First-principles data

Si(111) with one H bonded to every outermost Si atom, etch step Cl2(g) → Cl (on a further Si) + Cl (on a further Si), with the surface's Si-Si and Si-Si and Si-H parted (the first reaction of Cl2 near the Si-Si back bond of (*Si)2SiCl2; once the site has reacted with 1 HCl), periodic surface cell, 1.15 nm² in area; RPBE//r2SCAN+rVV10 (remark: r2SCAN+rVV10 missed its lab check on barriers; another bond may react more easily); intrinsic activation energy (relative to the adsorbed reactant): 0.72 eV; ΔETS (relative to the separated reactants): 0.92 eV; energy barrier for the back reaction: 1.17 eV; overall barrier (largest rise from any state to a later one): 0.92 eV
bare W(110), reaction C2H5S* → C2H5* + S* at a full inhibitor layer of diethyl sulfide (bound by Et2S → C2H5S* + C2H5*; 2.7 per nm²), 1.48 nm² cell; rev-vdW-DF2//r2SCAN+rVV10 (remark: r2SCAN+rVV10 missed its lab check on layers' densities and losses); activation barrier: 0.25 eV
Ge(111) surface covered with adsorbed chlorine, reaction SiH2Cl2(g) + Cl* → H* + SiHCl3(g) (exchange with a surface group; the two bonds swap partners) at a surface Ge atom, slab model with a 1.25 nm² lateral cell; HSE06-D3(BJ)//r2SCAN+rVV10 (remark: not checked against measurements); activation barrier from the adsorbed state: 1.91 eV; energy of the transition state above the separated reactants: 1.61 eV; barrier for the back reaction of the adsorbed products: 2.29 eV; overall kinetic barrier for reaction and desorption (largest cumulative climb between any state and a later one): 1.91 eV
amorphous SiO2 with 4.1 OH/nm², reaction O-H* + MoOCl4 → O-MoCl4(OH)*, 1.45 nm² of surface per supercell; HSE06-D3(BJ)//r2SCAN+rVV10 (remark: r2SCAN+rVV10 missed its lab check on barriers; one patch of a glass that a learned potential made; the slab has a lower form); Ea from the adsorbed state: 0.99 eV; saddle-point energy relative to the isolated reactants: 0.01 eV
otherwise hydrogen-covered (0001) face of 4H-SiC with bilayer steps, reaction SiCl3CH3(g) → SiCl2CH3* + Cl* (dissociative adsorption; SiCl2CH3 goes to the C atom and Cl to the Si atom) at an atom of a step's edge and a top atom bonded to it (bare C and bare Si), slab model with a 2.62 nm² lateral cell; RPBE//r2SCAN+rVV10 (remark: r2SCAN+rVV10 missed its lab check on barriers); activation barrier from the adsorbed state: 0.63 eV; energy of the transition state above the separated reactants: 0.78 eV; activation energy for the back reaction: 1.26 eV; overall energy barrier (largest rise from any state to a later one): 0.78 eV
amorphous SiBCN with 8 at.% H (Si28B24N54C8H10 model), reaction B-C + NH3 → B-NH2 + H-C of one molecule with one B-C bond, single typical site: bond length 1.55 Å, B under attack with 2 N and 1 C neighbors, departing C with 2 B and 2 Si neighbors at 99°, 111° and 118° to the bond; PBE0-D3(BJ) on r2SCAN+rVV10 geometries (remark: barely checked against measurements; the glass is a bond-switching model; other bonds change too; this glass's gap and easiest reactions may be those of defects; probably about 0.2 eV too low, to judge by coupled cluster on molecules; includes the molecule's move from another atom, where it may react more easily); Ea (from the molecule's lowest state next to the bond): 2.95 eV
Ir(111) clean surface, reaction Pt(MeCp)Me3 → C9H15Pt* + H* (dissociative adsorption), slab model with a 1.02 nm² lateral cell; RPBE//r2SCAN+rVV10 (remark: r2SCAN+rVV10 missed its lab check on barriers); activation barrier from the adsorbed state: 1.07 eV; energy of the transition state above the separated reactants: 1.52 eV; activation energy for the back reaction: 0.89 eV; overall energy barrier (largest rise from any state to a later one): 1.52 eV
amorphous MoO3 with an OH density of 4.1 nm⁻², as a model of native Mo oxide, reaction Mo(cht)(CO)3 → Mo(cht)(CO)2* + CO (Mo(cht)(CO)3 = tricarbonyl(cycloheptatriene)molybdenum), 1.46 nm² of surface per supercell; HSE06-D3(BJ)//r2SCAN+rVV10 (remark: r2SCAN+rVV10 missed its lab check on barriers; an electron probably moves on adsorption; from a constrained structure, not a true saddle; one patch of a glass that a learned potential made); Ea from the adsorbed state: 0.54 eV